* wurtzite GaN in P6$_3$mc, hexagonal, defect pair of a Sn dopant on a Ga site and a Mg dopant on a Ga site: HSE06 (remark: shallow levels aren't counted) charge state with the lowest formation energy at every E$_F$ in the gap 0 e
* ZnTe, O migration by the interstitial mechanism, zinc-blende, charge 0: r2SCAN (remark: this method missed its lab check) migration energy for three-dimensional diffusion 0.88 eV
* type-II clathrate Ge in Fd-3m, Ge vacancy, site 8a at 0.12 0.12 0.12: DD-RSH-CAM (remark: In silicon so small a cell misses the pairing of the vacancy's bonds, so +1 comes out stable, which it isn't, and in r2SCAN the levels were 0.4 eV off) (+/2+) level relative to the valence band maximum 0.65 eV, (+/2+) level's depth below the conduction band minimum 0.84 eV, (0/+) level relative to the valence band maximum 0.73 eV, (0/+) level's depth below the conduction band minimum 0.76 eV, (-/0) level relative to the valence band maximum 1.47 eV, (-/0) level's depth below the conduction band minimum 0.02 eV
* WO3 in P21/c, interstitial Ru: r2SCAN with HSE06 band edges (remark: further charges may be stable) (0/+) level's depth below the conduction band minimum 0.02 eV
* C15 Ir$_2$Ho(111) surface, outermost layer a half layer of Ir, subsurface Ho: r2SCAN vertical relaxation of surface iridium (negative towards the centre of the slab) -0.09 Å
* MoTi$_7$N$_8$(100) surface in Fm-3m, cubic, outermost layer Ti$_4$N$_4$, subsurface Ti$_3$MoN$_4$ and, on the other side, outermost layer Ti$_3$MoN$_4$, subsurface Ti$_4$N$_4$: r2SCAN mean surface excess energy per unit area 1.42 J/m^2, directionally averaged mean tensile surface stress f 4.8 N/m
* CuSr$_2$O$_2$Br in R-3m, rhombohedral, Li dopant on a Sr site: DD-RSH-CAM (-/0) level relative to the valence band maximum 2.88 eV, (-/0) level's depth below the conduction band minimum 2.64 eV
* Si$_2$CN$_4$ in Aea2, orthorhombic, Ga dopant on a C site: r2SCAN with HSE06 band edges (remark: further charges may be stable) (-/0) level relative to the valence band maximum 2.15 eV, (-/0) level's depth below the conduction band minimum 3.62 eV
* m-HfO$_2$, Si dopant on a Hf site: PBE0 (0/+) level relative to the valence band maximum 1.07 eV, (-/0) level relative to the valence band maximum 5.10 eV
* La$_2$SiO$_5$ in P2$_1$/c, monoclinic, Si-site vacancy, in the growth regime where the defect forms most readily: r2SCAN with HSE06 band edges (remark: further charges may be stable) defect formation energy of the -3 charge state for E$_F$ at the valence band edge 11.01 eV, defect formation energy of the -4 charge state for E$_F$ at the valence band edge 13.68 eV
* TiLaGe$_3$(0001) surface in P6$_3$/mmc, hexagonal, outermost layer Ti, subsurface LaGe$_3$: r2SCAN E$_{vac}$ − E$_F$ 2.65 eV
* Nb$_5$Zr(110) surface in Cmmm, orthorhombic, outermost layer Nb, subsurface Nb and Nb: r2SCAN E$_{vac}$ − E$_F$ 3.90 eV
* YGdO$_3$ in Ia-3, cubic, substitutionally disordered alloy: r2SCAN mean absolute spin magnetic moment within Gd atomic spheres 6.85 Bohr magnetons
* ZrS$_3$ in Cmcm, orthorhombic, neutral S-site vacancy, Wyckoff position 8g (0.2, 0.91, 0.25), S-rich limit: r2SCAN+rVV10 unrelaxed formation energy E$_f$ 1.32 eV, change in total magnetization 0.0 Bohr magnetons
* 4H-SiC, migration of the Ar interstitial, charge state 0: HSE06 (remark: At the highest saddle the closed shell isn't the lowest electronic state; r2SCAN's value in the smaller cell, where this and the later corrections are taken, differs from the larger cell's by 0.28 eV; this method missed its lab check) ΔE$_m$ for migration in the (0 0 1) plane 2.08 eV
* Al$_2$Ba$_3$F$_{12}$ in Pnnm, orthorhombic, O dopant on a F site, defect at 4f (0, 0.5, 0.37), synthesis conditions under which it forms most readily: r2SCAN with HSE06 band edges defect formation energy of the +1 charge state for E$_F$ at the valence band edge 1.21 eV, defect formation energy of the 0 charge state for E$_F$ at the valence band edge 1.66 eV, defect formation energy of the -1 charge state for E$_F$ at the valence band edge 4.80 eV
* RhSF in P3m1, trigonal, F-on-S antisite defect: r2SCAN+rVV10 with HSE06 band edges full width at half maximum of the emission band at 300 K for electron capture at charge +1 0.29 eV
* FeAg$_3$F$_8$(100) surface in P1, triclinic, outermost layer Ag, subsurface 4 F, from the bulk band edges: HSE06 EA 7.08 eV
* Ta$_2$CdBa$_3$O$_9$ in P-3m1, trigonal, Ta-site vacancy, in the growth regime where the defect forms most readily: r2SCAN with HSE06 band edges defect formation energy of the -5 charge state for E$_F$ at the valence band edge 15.56 eV
* Cr$_3$B$_2$(110) surface in P4/mbm, tetragonal, outermost layer Cr, subsurface 2 Cr: r2SCAN E$_{vac}$ − E$_F$ 4.97 eV
* Hf$_4$C$_3$N(01-18) surface in R-3m, rhombohedral, outermost layer Hf$_4$C$_3$N, subsurface Hf$_4$C$_3$N: r2SCAN isotropic part of the surface stress tensor (positive for tension) 3.0 N/m
* diamond-cubic Si, migration of the As interstitial, charge state -1: HSE06 migration energy for three-dimensional diffusion 0.66 eV
* Ti$_{0.25}$Cr$_{0.75}$N in Fm-3m, cubic, substitutionally disordered alloy: r2SCAN mixing energy per atom (ΔE$_{mix}$) 40.7 meV/atom, Ω (regular solution model) 0.434 eV per shared site, ρ$_{calc}$ 5.95 g/cm3, excess volume over the linear Vegard interpolation between end members 0.5 %
* Mg$_4$Sb$_2$O$_9$ in P-3c1, trigonal, Si dopant on a Sb site: r2SCAN with HSE06 band edges (remark: further charges may be stable) (-/0) level relative to the valence band maximum 2.19 eV, (-/0) level's depth below the conduction band minimum 2.63 eV
* SiP in P-3m1, trigonal: r2SCAN+rVV10 E$_f$ -0.16 eV per atom; vs measured: SiP (Cmc21): formation enthalpy = -61.9 kJ/mol (298 K)
* NpIn$_2$F$_4$ in P-1, triclinic: r2SCAN+rVV10 E$_f$ -2.67 eV per atom
* β-Ga$_2$Se$_3$ in Cc, monoclinic, neutral Se-site vacancy, Wyckoff 4a, (x, y, z) = (0.13, 0.41, 0.36), Se-rich chemical potentials: r2SCAN E$_f$ 1.69 eV
* Rh$_4$Si$_5$ in P2$_1$/m, monoclinic, As at infinite dilution: r2SCAN (remark: it replaces Si) dissolution enthalpy under solute-saturated conditions 0.58 eV, misfit volume ΔV 2.6 Å³ per solute atom
* VOF$_3$ in P2$_1$/c, monoclinic, S dopant on a F site, at (0.15, 0.64, 0.05) on a 4e lattice site: r2SCAN+rVV10 with HSE06 band edges unpaired-spin count for q = +3 2, unpaired-spin count for q = +2 1, unpaired-spin count for q = +1 0.00, unpaired-spin count for q = 0 1, unpaired-spin count for q = -1 0.00
* VAlLa$_3$S$_7$(10-10) surface in P6$_3$, hexagonal, outermost layer S, subsurface S and La: r2SCAN surface energy per unit area 0.81 J/m^2
* HfS$_2$ in Fd-3m, cubic, Eu dopant on a Hf site: r2SCAN with HSE06 band edges (remark: further charges may be stable) unpaired-spin count for q = 0 5, unpaired-spin count for q = -1 6, unpaired-spin count for q = -2 7
* LiGdCl4 in I41/a, (001) surface, ending in 2 Cl over LiGd: r2SCAN vertical relaxation of surface chlorine (negative towards the centre of the slab) 0.18 Å